r²SCAN+rVV10 predicts that cubic Co2MnGa(110) on top of cubic Fe3Al(110) has a work of separation of 4.76 J/m², a shortest distance across of 2.41 Å and a contact potential of -0.0856 eV.
r²SCAN+rVV10 predicts that rhombohedral MgCN2(11-20) on top of hexagonal InN(10-10) has a work of separation of 1.08 J/m², a shortest distance across of 2.09 Å and an interface dipole of -0.265 eV.
r²SCAN+rVV10 gives cubic HfO2(111) on top of trigonal Ge2Sb2Te5(0001) a work of separation of 0.403 J/m², a shortest distance across of 2.91 Å and an interface dipole of 0.283 eV.
r²SCAN+rVV10 gives monoclinic Ti8Se3(001) on top of cubic Cu(100) a work of separation of 2.91 J/m², a shortest distance across of 2.46 Å and a contact potential of -0.916 eV.